Calculated properties

According to DFT (r2SCAN), In5Zn2ZrHf3 (Pm, No. 6) has a D_calc of 9.813 g/cc, a mean distance to the closest neighbouring atom of 2.803 angstrom, a unit cell dimension a of 7.496 angstrom, a lattice parameter b of 3.164 angstrom, a c-axis lattice parameter of 9.536 angstrom and a lattice angle β of the conventional cell of 94.90 degrees.